Task: estimate the r²SCAN molecular dynamics result for the recoil ejection of Hf(NH3) from the surface of aminated monoclinic HfO2(001), with 3.8 bridging NH2 and 3.8 bridging OH per nm², then modified (added HF: 0.9 per nm²) (kick along the outward normal to the group Hf(NH3) as a whole, which has 5 Hf-O and 1 Hf-F bonds to the surface and whose Hf lies 2.72 Å below the highest atom, 1.06 nm² cell at 0 K, one trajectory after a recoil of 19.27 eV, the departing fragment being the kicked atoms with any ligands that hung on them, less any that have broken away) (remark: may be off, as the trajectory didn't conserve energy well).
Answer: decelerating force on the departing fragment at 11.8 fs 5.56 eV/Å, decelerating force on the departing fragment at 25.3 fs 6.06 eV/Å, decelerating force on the departing fragment at 38.8 fs 6.71 eV/Å, decelerating force on the departing fragment at 55.3 fs 5.88 eV/Å, decelerating force on the departing fragment at 74.8 fs 5.37 eV/Å and decelerating force on the departing fragment at 98.8 fs 2.20 eV/Å

Task: estimate the HSE06 on r²SCAN geometries result for an O atom (bonded to 2 Ga; to 2 Ga and 1 Zn without the defect; 2.51 Å from the defect) at an O vacancy (charge +2; the missing O was bonded to 2 Ga and 1 Zn; nearest metals Ga at 1.8 Å, Zn at 1.9 Å, Ga at 2.7 Å, In at 3.1 Å and Zn at 3.1 Å) in amorphous In-Ga-Zn-O (In:Ga:Zn = 1:3:6) (remark: such values missed their lab check; a learned potential made the glass).
Answer: ¹⁷O C_Q 5.82 MHz

Q: What does r2SCAN meta-GGA give for the Ga–Zr complex (Ga_{In}–Zr_{In}) in c-indium(III) oxide (charge +1, on the In site with 6 O at 2.18 Å and the In site with 6 O at 2.13 to 2.23 Å)?
A: The q_Bader(O) for one atom 3.6 Å from the defect center is -1.28 e, the mean Bader charge per atom for 2 O atoms lying 3.7 Å from the defect center is -1.30 e, the q_Bader(In) for one atom 3.8 Å from the defect center is 1.93 e, the q_Bader(O) for one atom 3.8 Å from the defect center is -1.29 e, the q_Bader(O) for one atom 3.9 Å from the defect center is -1.32 e and the q_Bader(In) for one atom 3.9 Å from the defect center is 1.95 e.

Q: What does r²SCAN on HSE06 geometries give for W on Al's site in wurtzite AlN (P63mc) (charge +2, spin 1/2, about Cs symmetry, nucleus: Al with 4 N at 1.86 to 1.94 Å, 3.08 Å from the atom with the most spin) (remark: the isotropic part lacks core polarization)?
A: The isotropic hyperfine parameter a for ²⁷Al is 41.9 MHz and the ²⁷Al dipolar hyperfine coupling b (A_∥ = a_iso + 2b) is 2.30 MHz.

Task: estimate the r2SCAN meta-GGA result for Mo (bcc) sigma-5 (210)[001] symmetric tilt boundary containing V (one solute atom per 0.89 nm²) (remark: this method missed its lab check).
Answer: min E_seg vs. substitutional solute in bulk Mo (E_seg < 0: segregation favored) -0.02 eV

Q: What does DD-PBE0 on HSE06 geometries give for the F–P complex (F_{O}–P_{Si}) in HfSiO₄ (hafnium silicate) (#141) (charge +1, spin 1/2, about Cs symmetry, nucleus: F with 2 Hf at 2.08 to 2.22 Å and 1 O at 2.38 Å, part of the defect, 2.62 Å from the atom with the most spin) (remark: this charge is never the stable one)?
A: The isotropic part of the fluorine-19 hyperfine coupling is 0.21 MHz, the anisotropic ¹⁹F hyperfine constant b (A∥ = a + 2b) is 2.07 MHz and the integrated spin magnetization in the atom's Voronoi volume is 0.000 electrons.

Task: estimate the r2SCAN meta-GGA result for zinc blende ZnO with Na on 8.33% of the cation sites and compensating vacancies on 4.17% of the O sites (stress-free, one quasi-random Zn44Na4O46 cell) (remark: not checked against measurements).
Answer: E − E_wz 21.0 meV per formula unit

Q: What does ωB97M-V/C-PCM//B3LYP-D4 give for the aqueous cleavage of the Sn-O bond of Sn(CH3)(OH)2-OSn(OH)2CH3 (a cluster model of a tin-oxo resist) by two HF (3 further explicit waters, etchant at 1 mol/L, its parts already together, a path on which the metal first binds the new group) (remark: this method missed its lab check; the metal has fewer neighbors than in many solids, so may react far more easily than its film; the metal may hold too few waters; ωB97M-V's barriers on metals are below measured ones; forms with a further bridge, which can be much lower, were left out)?
A: The log10 of the Eyring rate constant per bond (s⁻¹) at 25 °C and 1 M preassociated etchant is 5.1.

Task: estimate the r2SCAN meta-GGA result for an B atom inserted into amorphous W₃₉Si₂₃N₃₈ (relaxed from the largest voids, mean over sites) (remark: this method missed its lab check; a learned potential made the glass; some hops end in hardly any well; single hops understate the barrier to diffusion).
Answer: smallest single-jump activation barrier 1.24 eV and insertion energy at the transition state of the easiest hop, with respect to bulk B 1.15 eV

Q: What does HSE06 ΔSCF on r²SCAN geometries give for an In atom (with a share of the trapped electrons; neighbours O at 2.13, 2.15, 2.16 and 2.18 Å; nearest metal Ga at 2.55 Å; 2.09 Å from the defect) at an O vacancy (charge 0; the missing O was bonded to 2 In and 1 Ga; nearest metals Ga at 1.4 Å, In at 2.1 Å, In at 2.5 Å, Ga at 2.9 Å and Ga at 3.3 Å) in amorphous In-Ga oxide (In:Ga = 1:2) (remark: not checked against measurements; a learned potential made the glass)?
A: The core-electron binding energy shift ΔCEBE of In 3d from the In mean in the defect-free film is -0.86 eV.

Q: What does LAK on r²SCAN geometries give for an O atom (bonded to 2 In and 2 Zn; 2.78 Å from the defect) at an O vacancy holding one H (charge -1; as H on metal; the missing O was bonded to 1 In and 3 Zn; nearest metals Zn at 1.7 Å, In at 1.8 Å, Zn at 2.2 Å, Zn at 2.5 Å and Zn at 3.5 Å) in amorphous In-Ga-Zn oxide (In:Ga:Zn = 1:1:2) (remark: such values missed their lab check; a learned potential made the glass; it may ionize in a larger cell; metals trap two of the electrons, and in HSE06 such forms are almost never as stable as charge +1)?
A: The ¹⁷O C_Q is -2.75 MHz.

Task: estimate the HSE06 on r²SCAN+rVV10 geometries result for a bilayer of GaSe-type GaInS2 (S-In-Ga-S from the bottom) on SnS2 in AbC AbbA stacking (sites lettered from the bottom, anions in capitals, strained to a common lattice) (remark: not checked against measurements).
Answer: E_VBM − E_vac (top-side vacuum, k at 0.28 of Γ→K) -6.616 eV, contribution of layer 1 from the bottom to the valence band maximum 14 %, contribution of layer 2 from the bottom to the valence band maximum 86 %, CBM energy at the M point referenced to the top-surface vacuum level -4.550 eV, layer-projected weight of the conduction band minimum (CBM) on layer 1 from the bottom 97 % and layer-projected weight of the conduction band minimum (CBM) on layer 2 from the bottom 3 %

Q: What does ωB97M-V//ωB97X-D3(BJ) give for the gas-phase insertion Ni(tmeda)Cl2 + SiF2 → Ni(SiClF2)(tmeda)Cl (tmeda: tetramethylethylenediamine) (remark: this method missed its lab check on transition metals' reaction enthalpies)?
A: The heat of reaction ΔH at 298 K is -121.3 kJ mol⁻¹, the reaction Gibbs energy Δ_rG at 100 °C and 1 bar is -46.2 kJ mol⁻¹, the reaction Gibbs energy Δ_rG at 200 °C and 1 bar is -25.8 kJ mol⁻¹, the reaction Gibbs energy Δ_rG at 300 °C and 1 bar is -5.5 kJ mol⁻¹ and the reaction Gibbs energy Δ_rG at 400 °C and 1 bar is 14.7 kJ mol⁻¹.

Task: estimate the RPBE//rev-vdW-DF2 result for Ir(CH3NC(CH3)NCH2)(CO)2 adsorbed on Ir(111) precovered with 23.6 B per nm² (1.61 nm² cell) (remark: the same calculation in rev-vdW-DF2 missed its lab check on clean surfaces; the surface itself rearranges; the search may have missed a lower arrangement of the layer).
Answer: ΔE_form, energy zero set by solid Ir and CH₄, NH₃, H₂O and H₂ gases 7.17 eV and weakening of adsorption relative to the clean surface (positive if weaker) -1.84 eV

Task: estimate the ωB97X-D3(BJ) result for the gas-phase formation of Pt(NH₂)₂F₄ and HF from Pt(NH₂)F₅ and NH₃ by protonolysis (remark: spin-contaminated; a species has a lower, rearranged form).
Answer: Δ_rS(298 K, 1 bar) -12.2 J/(mol K) and ZPE contribution to the enthalpy of reaction -5.5 kJ mol⁻¹

Task: estimate the PBEsol on HSE06 geometries result for Al on Zr's site next to Ga on Zr's site in monoclinic ZrO2 (P21/c) (charge -1, spin 1/2, about C1 symmetry, nucleus: O with 1 Ga at 1.91 Å and 2 Zr at 2.13 to 2.19 Å, 2.56 Å from the atom with the most spin) (remark: this charge is never the stable one).
Answer: a_iso(¹⁷O) -13.5 MHz, axial component of the ¹⁷O hyperfine tensor, (A∥ − A_iso)/2 -20.3 MHz, ¹⁷O quadrupolar coupling constant C_Q -3.44 MHz and integrated spin magnetization in the atom's Voronoi volume 0.128 electrons

Q: What does r²SCAN on HSE06 geometries give for a W-for-Ga substitution in InGaZnO₄ (IGZO) (#10) (Ga and Zn ordered in rows, charge +2, spin 1/2, about Cs symmetry, nucleus: O with 1 W at 1.86 Å and 2 Zn at 2.06 Å, 1.86 Å from the atom with the most spin) (remark: sensitive to the k-mesh; in a test radical the isotropic part was over 25% off the all-electron value)?
A: The a_iso(¹⁷O) is -9.01 MHz and the axial component of the ¹⁷O hyperfine tensor, (A∥ − A_iso)/2 is -11.3 MHz.

Q: What does RPBE on rescaled PBEsol geometries give for the close-packed A-type step (square microfacet) on the Ti-terminated (111) surface of TiN (titanium nitride) (#225) (unreconstructed, one layer high, from the vicinal (113) surface with terraces 4.3 Å wide, lowest-energy edge termination in PBEsol at midway chemical potentials, whose least coordinated atom is N with 3 neighbours, with 1.3 more N atoms per period than the crystal and its terraces would have) (remark: the same calculation in r2SCAN+rVV10 missed its lab check; the unreconstructed terrace may be unstable against steps)?
A: The step energy per repeat unit at the midpoint of the pure-element chemical potential limits is -751 meV, the step line energy at the midpoint of the chemical potential range bounded by the pure elements is -248.1 meV/Å, the E_step per period (Ti-rich, μ_Ti = μ of pure Ti) is 1295 meV and the E_step per period (N-rich, μ_N = μ of pure N) is -2797 meV.

Task: estimate the RPBE//rev-vdW-DF2 result for the reaction RhCl(CO)* → RhCl* + CO* on Rh(211) precovered with 15.0 O per nm² (1.07 nm² cell) (remark: this method puts whole depositions too far uphill; the surface itself rearranges; the layer rearranges into a higher form than its reference, and a lower one may exist; an adsorbed state may be short-lived; the search may have missed a lower arrangement of the layer).
Answer: reaction energy relative to isolated adsorbed species, without coadsorbate interactions 1.07 eV

Q: What does transition-state theory on RPBE//r²SCAN+rVV10 give for the reaction O-BCl(OH)* + H2O → O-B(OH)2* + HCl (co-reactant's ligand exchange; following O-H* + BCl3 → O-BCl2* + HCl and then O-BCl2* + H2O → O-BCl(OH)* + HCl; the grafted B is bonded to one O of the surface) on (101) surface of α-cristobalite SiO₂ with 4.9 Q³ silanols per nm² (1.63 nm² cell) (remark: r2SCAN+rVV10 missed its lab check on barriers)?
A: The log10 of the barrier-crossing rate in s⁻¹ per vacant site from the gas phase at 100 °C and 1 Torr is -1.1, the log10 of the barrier-crossing rate in s⁻¹ per vacant site from the gas phase at 200 °C and 1 Torr is -0.6, the log10 of the barrier-crossing rate in s⁻¹ per vacant site from the gas phase at 300 °C and 1 Torr is -0.3, the log10 of the barrier-crossing rate in s⁻¹ per vacant site from the gas phase at 400 °C and 1 Torr is 0.0, the common logarithm of the rate coefficient in s⁻¹ for reaction from the adsorbed state at T = 100 °C is 5.7 and the common logarithm of the rate coefficient in s⁻¹ for reaction from the adsorbed state at T = 200 °C is 7.1.

Task: estimate the CCSD(T) with measured sublimation enthalpies and rev-vdW-DF2's formation energy of the solid result for the reaction 21/2 [AlH(CH3)2]2(g) + 3 [CuI]3(g) → Cu9Al4(s) + 8 Al(CH3)3(g) + 9 Al(CH3)2I(g) + 21/2 H2(g).
Answer: reaction enthalpy at 298 K -1.69 eV

Q: What does r²SCAN+rVV10//rev-vdW-DF2 give for the reaction CHCHCCHCHCC* → CHCHCCHCH* + C2* on Al-terminated NiAl(100) (remark: not checked against measurements)?
A: The reaction energy relative to isolated adsorbed species, without coadsorbate interactions is -0.22 eV.

Q: What does harmonic transition-state theory on rev-vdW-DF2 give for surface Rh(CH₂CHCH₂)(CO)₂ splitting into Rh(CO)₂ and CH₂CHCH₂, all adsorbed, on Al/Rh-terminated RhAl(110) precovered with 7.9 H per nm² (1.01 nm² cell) (remark: this method missed its lab check on clean surfaces' barriers; the surface itself rearranges; the layer rearranges into a higher form than its reference, and a lower one may exist; may be too fast, as any rise to the separated fragments isn't counted)?
A: The decadic logarithm of the forward rate coefficient in s⁻¹ at 200 °C is -6.1, the decadic logarithm of the forward rate coefficient in s⁻¹ at 300 °C is -2.7, the decadic logarithm of the forward rate coefficient in s⁻¹ at 400 °C is -0.3 and the decadic logarithm of the reactive sticking coefficient at 300 °C in the absence of blocking by the layer is -2.4.

Task: estimate the r²SCAN + T-matrix and Boltzmann transport result for a N interstitial in monoclinic gallium(III) oxide (neutral, 1 unpaired electron, 1e20 defects/cm³) (remark: this method missed its lab check; leaves out scattering by the defect's spin or reorientation; the longest shear waves are probably too slow).
Answer: average phonon-defect scattering rate at 1 THz due to force-constant changes only 0.21 ns⁻¹